Simulation summary

Crystal, Space group, Case, Functional, Result
C1 Mo4 P1, I422, -, r2SCAN+rVV10, computed band gap Eg 0.00 eV
BiInSb2Se6, Cm, -, HSE06+D3, "computed direct gap Eg,dir 1.241 eV"
C8 Ta5 Ti3, C222, "Nb(Ti) defect (site 2 of 2), substituted fraction x = 1/6", r2SCAN+D3(BJ)-ATM+SOC, density of states within about 0.4 eV of the Fermi energy 0.295 states/eV per atom
Cu1 Ga2 Rh4 Zn1, P4/mmm, "Ag(Cu) defect, substituted fraction x = 1/4", PET-OMat-S (machine-learned potential), substitution energy 0.82 eV